Calculated properties

compound	space group	case	method	remark	result	lab value
B4HfN4Sn7	Cm, no. 8	-	PBEsol	-	theoretical density 7.114 g/cm³; average nearest-neighbor distance ⟨dNN⟩ 2.068 Å; lattice parameter a 6.522 Å; b-axis lattice constant 6.220 Å; lattice constant c 12.88 Å; β angle of the conventional unit cell 97.65 degrees	-
CN5Nb4Ta2	Pmm2, no. 25	W-on-Ta substitution (next to 6 N), 1 in 8	r2SCAN	-	DOS near EF (about ±0.4 eV) 0.252 states/eV per atom	-
SrPd2Al	P63/mmc	neutral Al vacancy, 32-atom cell	HSE06	-	DOS near EF (about ±0.4 eV) 0.348 states/eV per atom	-
wurtzite indium mononitride	P63mc, no. 186	neutral N vacancy defect, 36-atom cell	r2SCAN	-	theoretical width of the largest electronic gap close to EF 1.099 eV; theoretical energy gap between occupied and unoccupied states 0.000 eV	undoped InN (P63mc): band gap = 0.7 eV (approximate)
Co2Fe2Mo	P-1, no. 2	-	PBEsol	-	bulk modulus B 235 GPa	-
AsCuGa2Se2	I-4m2, no. 119	Cl-on-Se substitution, 1 in 10	mBEEF	doubtful: it includes the strain energy of another functional's geometry	substitution energy E_sub 0.77 eV	-
Cs2LiCoC6N6	Fm-3m	neutral C interstitial, 32-atom cell	LDA+U	-	net spin magnetisation per cell 2.001 Bohr magnetons; largest on-site spin moment 0.900 Bohr magnetons	-
AlSb4SnZr10	I422, no. 97	-	PBEsol	-	DOS near EF (about ±0.4 eV) 0.742 states/eV per atom; Voigt–Reuss–Hill shear modulus 57.31 GPa; E_Hill 148.5 GPa; stiffness matrix element C11 232.1 GPa; stiffness matrix element C12 95.43 GPa; stiffness matrix element C13 61.78 GPa	-
Ge4Ni3Pd4Ti	P-42m, no. 111	(0 0 1) facet, 6.4 Å film	PBEsol	-	average nearest-neighbor distance ⟨dNN⟩ 2.492 Å; slab thickness between the outermost nuclei 4.005 Å; shortest interatomic distance 2.409 Å	-
Co2Fe3Ni	P3m1, no. 156	-	PET-OMat-S (machine-learned potential)	not the ground state	formation energy 0.05 eV atom⁻¹	-
MgNiSi	P4/nmm, no. 129	-	r2SCAN	-	lattice parameter a 3.861 Å; lattice constant c 5.990 Å	-
In4S3Se3	C2	(100) surface, 4.9 Å film	r2SCAN	-	theoretical lowest direct bandgap 1.229 eV	-
RhPt2Al3	P4/mmm	-	r²SCAN+SOC	-	mean atomic volume 14.0 A^3/atom	-
As2Fe4Y	P42/mnm, no. 136	(1 0 0) facet, 7.1 Å film	HISS	-	theoretical band-gap energy 0.00 eV	-
Ag6Mg5Y	P2/m, no. 10	(0 0 1) facet, 7.1 Å film	r²SCAN+D3(BJ)+SOC	-	theoretical band-gap energy 0.00 eV	-
InNi2U2	P4/mbm, no. 127	(1 0 0) facet, 7.4 Å film	PBEsol	-	work function φ 3.21 eV	-
MnFe2Co3Ni4	Pmm2	-	PBEsol	doubtful	net magnetization 0.96 μB/atom	-
Mg2Rh2Si	P4/mbm, no. 127	(1 0 0) facet, 9.1 Å film	PBEsol	-	specific surface energy 1.99 J/m²	-
Ga2LaZn5	Immm, no. 71	(0 1 0) facet, 14.1 Å film	HSE06	-	work function φ 4.08 eV	-
GaMg14Mn	P-6m2, no. 187	neutral Mn on the Mg site (next to 12 Mg), 48-atom cell, from the pure elements	r2SCAN	-	formation energy 0.15 eV	-
ordered Cu2GeSe2.5S0.5	P1, no. 1	-	SevenNet-0+D3(BJ) (machine-learned potential)	-	Voigt–Reuss–Hill shear modulus 14.74 GPa; E_Hill 41.33 GPa; ω_max(Γ) of the simulation cell 298.0 cm^-1; mixing enthalpy with respect to Cc Cu2GeSe3 and Cc Cu2GeS3 8.686 meV atom⁻¹; Poisson's ratio (Voigt–Reuss–Hill average) 0.402; longitudinal acoustic velocity (polycrystalline average) 4.029 km s⁻¹	-
AlCaGa2Mg	I-4m2, no. 119	(1 0 0) facet, 6.4 Å film	MS0	-	DOS near EF (about ±0.2 eV) 0.611 states/eV per atom	-
NbScSi	P4/nmm, no. 129	(1 0 0) facet, 5.8 Å film	r²SCAN+rVV10	doubtful	DOS near EF (about ±0.2 eV) 1.137 states/eV per atom	-
pyrochlore indium pyrosilicate	-	Li-on-Si substitution, 1 in 8	PBEsol	-	net spin magnetisation per cell 3 Bohr magnetons; largest on-site spin moment 0.222 Bohr magnetons	-
AgS2Y	-	(001) surface slab, about 12 Å thick (on the ordered crystal's own axes)	HSE06	-	theoretical lowest direct bandgap 2.808 eV	-
Cu3Ga4InO8	Pmm2, no. 25	Zn-on-Ga substitution (site 1 of 2), 1 in 8	PBEsol+D3(BJ)	doubtful: it includes the strain energy of another functional's geometry	substitution energy E_sub 1.37 eV	-
AgAu2Nb	P4/mmm, no. 123	(1 1 0) facet, 8.1 Å film	r2SCAN	-	specific surface energy 1.49 J/m²	-
ordered Hg0.5Zn0.5Te	Pna21, no. 33	(1 0 0) facet, 11.5 Å film	HISS	-	ionisation energy 5.76 eV	-
indium monoantimonide	P3m1, no. 156	Au-on-In substitution, 1 in 18	mBEEF	doubtful: it includes the strain energy of another functional's geometry	substitution energy E_sub 0.70 eV	-
LaRuNiAs2	P4/nmm	(100) surface, 4.2 Å film	BEEF-vdW	doubtful: it includes the strain energy of another functional's geometry	specific surface energy 1.15 J/m²	-
In2MgPo4	I-42m, no. 121	(1 0 1) facet, 5.7 Å film	HSE06	-	specific surface energy 0.21 J/m²	-
Y2RhCoC	P4/mmm	neutral Co vacancy, 30-atom cell, from the pure elements	r²SCAN+rVV10	-	formation energy 2.89 eV	-